Simulation summary

monoclinic Cr3Se4 [C2/m], (110) surface, 7.0 Å film by PET-OMat-S (machine-learned potential) => surface energy 0.52 J/m²
LaH<sub>2</sub>F [P6/mmm, hexagonal], (11-20)-oriented surface, thickness t = 4.1 Å by PET-OMat-S (machine-learned potential) => surface energy 0.45 J/m²
Ni2PdSb4 [C2/m], (001) surface, 10.6 Å film by DFT-PBE (remark: doubtful: it includes the strain energy of another functional's geometry) => surface energy 0.41 J/m²
In<sub>3</sub>As<sub>2</sub>Sb [P3m1, trigonal], (11-20)-oriented surface, thickness t = 8.8 Å by PBE+D3 (remark: doubtful: it includes the strain energy of another functional's geometry) => surface energy 0.52 J/m²